DFT results

Ge6Si5C (Pm), Bi substituting for Ge (site 2 of 6), 1 in 12 | DFT (LDA) | N(E) within ~0.4 eV of EF: 0.144 states/eV per atom
SiTa2 (I4/mcm), Pt_Ta center, substitution level 1/16 | BEEF-vdW | N(E) within ~0.4 eV of EF: 0.565 states/eV per atom
Ta2MoN3 (Pmc21), neutral N vacancy (next to 4 Mo and 1 Ta), 24-atom cell | DFT-HSE06 | N(E) within ~0.4 eV of EF: 0.210 states/eV per atom
ordered Hf0.25Zr0.75P (Pm-3m) | DFT-r2SCAN | N(E) within ~0.4 eV of EF: 0.440 states/eV per atom
La2Pd4Ge3Si (P-4m2), neutral La vacancy, 30-atom cell | HSE12s | N(E) within ~0.4 eV of EF: 0.412 states/eV per atom
Ca2ScPd4Ge3 (P-4m2) | DFT-HSE06 | N(E) within ~0.4 eV of EF: 0.424 states/eV per atom
Cu3SiY2 (Pmm2), Al_Si center, substitution level 1/4 | r2SCAN+SOC | N(E) within ~0.4 eV of EF: 0.539 states/eV per atom
MoSe6TaW (Cm), V_Se^0 center (site 4 of 6), supercell size: 27 atoms | r2SCAN+rVV10 | N(E) within ~0.4 eV of EF: 0.368 states/eV per atom